DFT results

In3AlAs4 [P-43m], F on As's site, an ordered alloy, in the growth that favours it most, with chemical potentials relative to the elements of -5.05 eV for F and -0.72 eV for As
functional: r2SCAN+rVV10 with HSE06 band edges
remark: not checked against measurements
energy of formation for net charge +2 with the electron chemical potential at the VBM: 1.37 eV
energy of formation for net charge +1 with the electron chemical potential at the VBM: 2.00 eV
energy of formation for net charge 0 with the electron chemical potential at the VBM: 2.12 eV
energy of formation for net charge -1 with the electron chemical potential at the VBM: 3.39 eV
energy of formation for net charge -2 with the electron chemical potential at the VBM: 4.74 eV
energy of defect formation with the Fermi level at the gap centre: 2.12 eV

rhombohedral yttrium oxyfluoride, substitutional N on the F site (N_F), best-case growth conditions for incorporation, μ_N = -1.03 eV and μ_F = -5.22 eV with the elemental standard states as zero
functional: r2SCAN with HSE06 band edges
remark: not checked against measurements
energy of formation for net charge +3 with the electron chemical potential at the VBM: -2.00 eV
energy of formation for net charge +2 with the electron chemical potential at the VBM: -0.65 eV
energy of formation for net charge +1 with the electron chemical potential at the VBM: 1.38 eV
energy of formation for net charge 0 with the electron chemical potential at the VBM: 4.35 eV
energy of formation for net charge -1 with the electron chemical potential at the VBM: 6.93 eV
energy of formation for net charge -2 with the electron chemical potential at the VBM: 10.19 eV

zinc-blende InSb [F-43m], P on Sb's site, in the growth that favours it most, with chemical potentials relative to the elements of -0.7 eV for P and -0.41 eV for Sb
functional: r2SCAN+rVV10 with HSE06 band edges
remark: an unsure finite-size correction; not checked against measurements
energy of formation for net charge 0 with the electron chemical potential at the VBM: 0.28 eV
energy of defect formation with the Fermi level at the gap centre: 0.28 eV

ordered Ga₀.₁₂₅Al₀.₈₇₅N [Cm, no. 8], substitutional Ru on the Al site (Ru_Al), ordered alloy, Wyckoff 4b, NN: 4 N, d_avg = 1.89 Å, growth limit of lowest defect formation energy, Δμ(Ru) = -0.79 eV, Δμ(Al) = -2.23 eV vs. elements
functional: r2SCAN with HSE06 band edges
remark: an unsure finite-size correction; not checked against measurements
energy of formation for net charge +3 with the electron chemical potential at the VBM: 1.20 eV
energy of formation for net charge -3 with the electron chemical potential at the VBM: 18.83 eV